| Formula | Symmetry | Case | experiment | Theory | Remark | Electron effective mass m* [m_e] |
|---|---|---|---|---|---|---|
| BiTlCs$_{2}$Cl$_{6}$ | Fm-3m, cubic | - | - | AM05 | - | 0.30 |
| NbLiO$_{3}$ | C2/m, monoclinic | +1% biaxial strain in the (001) plane, other dimensions held | - | PBEsol | doubtful | 3.85 |
| Ti$_{2}$ZrHfS$_{8}$ | Pm, monoclinic | -3.6% biaxial strain in the (001) plane, other dimensions held | - | GFN1-xTB (tight binding) | doubtful: it relaxed to a cell whose proportions differ from the given one's by over 8% | 4.86 |
| SnGe$_{2}$SiO$_{8}$ | C2/m, monoclinic | +1% uniaxial strain along [001] | - | PBEsol | - | 0.26 |
| GaIn$_{3}$O$_{6}$ | R3, rhombohedral | +3.38% shear strain between [0001] and [11-20] | - | PBE | - | 0.15 |
| BaSrHf2O6 | P4/mmm | +1% uniaxial strain along [110] | - | PBEsol | - | 0.45 |
| ZnCdS$_{2}$ | P3m1, trigonal | +2.4% biaxial strain in the (10-10) plane | - | revPBE | - | 0.15 |
| Ag2AlGaS4 | I-4 | - | - | PBEsol+D3(BJ) | - | 0.18 |
| In$_{2}$O$_{3}$ | C2/m, monoclinic | +2% biaxial strain in the (100) plane, other dimensions held | unstrained In2O3 (Ia-3): electron mass 0.3 m_e (crystalline) | r2SCAN+D4 | - | 0.17 |
| Cd7S5Se2 | R3m | +1% uniaxial strain along [1-100] | - | PBEsol | - | 0.09 |
| AlSc$_{2}$InSe$_{6}$ | R3, rhombohedral | - | - | PBEsol | - | 0.55 |
| GaLaSrO$_{4}$ | I4mm, tetragonal | - | - | LDA | - | 0.66 |